RPBE predicts that Hf-doped Σ5 (210)[001] symmetric tilt grain boundary of bcc Mo (1 solute atom per 0.89 nm²) (remark: the same calculation in r2SCAN missed its lab check) has a segregation energy from a substitutional site in bulk Mo (negative if bound) (most stable site) of -0.55 eV.